DFT results

| compound | case | theory | remark | adsorption energy before reaction (negative if bound) [eV] | reaction energy (from the separated reactants to the product) [eV] |
|---|---|---|---|---|---|
| (100)-(2×1) Si₀.₅Ge₀.₅ with one F on each dimer atom | etch step F2(g) → F (on a further Si and a further Ge) + F (on its neighbour Ge), with the surface's Si-Ge parted (the first reaction of F2 near the Ge-Ge back bond of (*Ge)2(*SiF)GeF), in-plane supercell area: 1.22 nm2 | RPBE//r2SCAN+rVV10 | not checked against measurements; one random arrangement of the alloy | 0.18 | -4.16 |